Simulation summary

Compound & Space group & Case & Method & Remark & E_vac − E_VBM [eV] \\
\hline
Al1 P1 S1 Zn1 & R3m & (112̄0)-oriented surface, 17.2 Å thick film & r²SCAN+D3(BJ)-ATM & - & 6.05 \\
As2 Ga1 In2 Sb1 & I4̄m2 & (100)-oriented surface, 10.7 Å thick film & HSEsol & - & 4.93 \\
C3 Si2 Ti1 & Imm2 & (100)-oriented surface, 9.4 Å thick film & HSE03 & - & 5.05 \\
As1 Ca1 H1 Zn1 & R3̄m & (112̄0)-oriented surface, 8.2 Å thick film & r²SCAN & - & 4.29 \\
Ca1 F12 Sb2 & - & nanosheet & HISS & - & 13.49 \\
rhombohedral HoOF & - & (0001)-oriented surface, 6.3 Å thick film & GGA-PBEsol & - & 5.35 \\
Ga3 S1 Se1 Te1 & - & aluminum incorporated on the gallium sublattice (AlGa) (next to 1 Ga and 3 Se) in a sheet, 1-in-18 replacement & GGA-PBEsol & doubtful & 5.15 \\
Li1 Na1 Te2 Zn1 & P3m1 & (112̄0)-oriented surface, 6.6 Å thick film & GGA-PBEsol & - & 5.06 \\